an isolated pair of neutral Sn and Os atoms (lowest electronic state found, spin-unrestricted) was studied in scalar-relativistic r2SCAN, where its net number of unpaired spins at a separation of 0.4 Å equals 2, its net number of unpaired spins at a separation of 0.6 Å equals 0.00, its net number of unpaired spins at a separation of 0.7 Å equals 0.00, its net number of unpaired spins at a separation of 0.8 Å equals 0.00, its net number of unpaired spins at a separation of 0.9 Å equals 0.00 and its net number of unpaired spins at a separation of 1 Å equals 0.00.